crystal & space group & system & theory & average outward movement of the atoms coordinating the defect site [Å] & largest atomic shift in the host crystal [Å] \\
\hline
AuRh2Sc5 & Fmmm, orthorhombic & neutral Au vacancy, simulation box of 32 atoms & r2SCAN & 0.055 & 0.222 \\